Simulation summary

| Crystal | Symmetry | Theory | E_form [eV/atom] |
|---|---|---|---|
| VW₇Mo₄Pd₄ | I4mm | PET-MAD-S 1.6 (machine-learned potential) | 0.01 |